Simulation summary

According to PBE0-D3(BJ), the gas-phase reaction HfCl3Br → HfCl3 + Br has a Hf-Br bond length to the leaving ligand in the reactant of 2.453 Å, a total Wiberg-Mayer bond index to the leaving ligand of 1.11, a relaxed force constant of the dissociating bond of 222 N/m, a total Bader charge of the departing ligand in the reactant complex of -0.57 e and an unrelaxed electronic dissociation energy of 475 kJ/mol.